compound, system, functional, remark, "E(q = +2, Req of q = +1) − E(q = +2, Req of q = +2) [eV]", "E(q = +1, Req of q = +2) − E(q = +1, Req of q = +1) [eV]"
Si-I, "Te–As complex (Te_Si–As_Si), spin magnetic moments of 1 and 0 μB in charge states +2 and +1, respectively", HSE06 hybrid DFT, it has rearranged away from the named sites; the pair isn't bound at some charges; such values missed their lab check, 0.42, 0.31